First-principles data

Calculations on the metal atom (of those within 4 Å) whose 1s level changes most at interstitial H (charge +1) in a-InGaZnO4 cooled at a rate of 270 × 10¹² K/s with DFT (r2SCAN) (remark: such values missed their lab check, which had only other elements; a learned potential made the glass; some sites include a lasting rearrangement of the glass) yield a size of the quadrupole coupling C_Q of ¹¹⁵In (mean over 8 sites where that is In) of 227 MHz, a size of the quadrupole coupling C_Q of ¹¹⁵In (lowest of 8 sites where that is In) of 88 MHz, a size of the quadrupole coupling C_Q of ¹¹⁵In (highest of 8 sites where that is In) of 318 MHz, a scatter (1σ) of the size of the quadrupole coupling C_Q of ¹¹⁵In (over 8 sites where that is In) of 82 MHz, a size of the quadrupole coupling C_Q of ¹¹⁵In (mean over the 3 sites where it's bonded to 5 O) of 201 MHz and a size of the quadrupole coupling C_Q of ¹¹⁵In (mean over the 4 sites where it's bonded to 6 O) of 240 MHz.